Computed values

SevenNet-0 (machine-learned potential) run on monoclinic Ta3VO10 in Pm, (001) biaxial strain, ε = +2% finished: strain energy = 9.302 meV atom⁻¹, mean in-plane stress σ∥ (positive = tensile) = 4.467 GPa
PBEsol run on trigonal Ni3AgCuIn in P3m1 finished: average volume per atom = 13.0 A^3/atom
PBE+D3 run on orthorhombic BeSiCO in Amm2 (remark: doubtful: it includes the strain energy of another functional's geometry) finished: formation enthalpy = -0.93 eV per atom
PBE run on MgCd2CoO4 in P3m1 (remark: not the ground state) finished: formation enthalpy = -1.26 eV per atom